Relaxed structures from a DFT study of WI adsorbed on W(110)

They can include metastable forms and reference structures, such as a clean host or a free molecule. Learned potentials proposed many of the starting structures, and made any amorphous part.

A slab (IW65), relaxed in rev-vdW-DF2 with the first 32 atoms held:
66
Lattice="10.9878 0 0 -3.6626 10.3594 0 0 0 25" pbc="T T F"
W 0 0 6
W 2.747 0 6
W 5.494 0 6
W 8.241 0 6
W -0.916 2.59 6
W 1.831 2.59 6
W 4.578 2.59 6
W 7.325 2.59 6
W -1.831 5.18 6
W 0.916 5.18 6
W 3.663 5.18 6
W 6.41 5.18 6
W -2.747 7.769 6
W 0 7.769 6
W 2.747 7.769 6
W 5.494 7.769 6
W 0.916 1.295 8.243
W 3.663 1.295 8.243
W 6.41 1.295 8.243
W 9.156 1.295 8.243
W 0 3.885 8.243
W 2.747 3.885 8.243
W 5.494 3.885 8.243
W 8.241 3.885 8.243
W -0.916 6.475 8.243
W 1.831 6.475 8.243
W 4.578 6.475 8.243
W 7.325 6.475 8.243
W -1.831 9.064 8.243
W 0.916 9.064 8.243
W 3.663 9.064 8.243
W 6.41 9.064 8.243
W 0.009 0.007 10.485
W 2.768 0.028 10.455
W 1.821 2.604 10.49
W 4.576 2.59 10.495
W 7.322 2.575 10.482
W 10.066 2.595 10.5
W 6.395 5.143 10.455
W 0.898 5.192 10.505
W 3.651 5.182 10.486
W 9.152 5.175 10.508
W -2.743 7.77 10.47
W 0.001 7.783 10.49
W 2.747 7.769 10.494
W 5.492 7.762 10.492
W 4.593 10.349 10.499
W 1.842 10.355 10.496
W 3.661 1.295 12.629
W 5.497 3.892 12.631
W 7.276 6.454 12.641
W 0.888 1.313 12.657
W 6.415 1.29 12.654
W 9.162 1.265 12.655
W 0.053 3.865 12.695
W 2.748 3.896 12.656
W 8.217 3.866 12.697
W 1.824 6.483 12.658
W 4.55 6.486 12.663
W -1.815 9.095 12.656
W 0.938 9.056 12.662
W 3.677 9.067 12.674
W -0.947 6.526 12.791
W 6.43 9.052 12.78
W 8.176 7.814 14.486
I -1.26 4.645 15.062

A slab (IW65), relaxed in rev-vdW-DF2 with the first 32 atoms held:
66
Lattice="10.9878 0 0 -3.6626 10.3594 0 0 0 25" pbc="T T F"
W 0 0 6
W 2.747 0 6
W 5.494 0 6
W 8.241 0 6
W -0.916 2.59 6
W 1.831 2.59 6
W 4.578 2.59 6
W 7.325 2.59 6
W -1.831 5.18 6
W 0.916 5.18 6
W 3.663 5.18 6
W 6.41 5.18 6
W -2.747 7.769 6
W 0 7.769 6
W 2.747 7.769 6
W 5.494 7.769 6
W 0.916 1.295 8.243
W 3.663 1.295 8.243
W 6.41 1.295 8.243
W 9.156 1.295 8.243
W 0 3.885 8.243
W 2.747 3.885 8.243
W 5.494 3.885 8.243
W 8.241 3.885 8.243
W -0.916 6.475 8.243
W 1.831 6.475 8.243
W 4.578 6.475 8.243
W 7.325 6.475 8.243
W -1.831 9.064 8.243
W 0.916 9.064 8.243
W 3.663 9.064 8.243
W 6.41 9.064 8.243
W 2.759 0.006 10.49
W 5.514 0.029 10.455
W -0.91 2.579 10.486
W 1.831 2.591 10.494
W 4.571 2.599 10.495
W 7.326 2.587 10.494
W 0.909 5.175 10.492
W 3.648 5.19 10.499
W 6.397 5.171 10.482
W 9.127 5.154 10.455
W -0.001 7.773 10.472
W 2.75 7.78 10.485
W 5.501 7.765 10.5
W 8.237 7.764 10.508
W -3.645 10.347 10.505
W 4.595 10.354 10.49
W 6.41 1.294 12.629
W 8.246 3.89 12.631
W -0.92 6.421 12.641
W 0.926 1.291 12.659
W 3.646 1.312 12.663
W 9.167 1.3 12.656
W 0.02 3.861 12.663
W 2.745 3.898 12.674
W 5.488 3.888 12.654
W 7.316 6.447 12.697
W 4.548 6.469 12.655
W 3.688 9.044 12.657
W 0.939 9.09 12.658
W 6.373 9.108 12.696
W 1.813 6.49 12.78
W -1.771 9.051 12.791
W 0.065 7.72 14.487
I 7.545 8.133 15.06
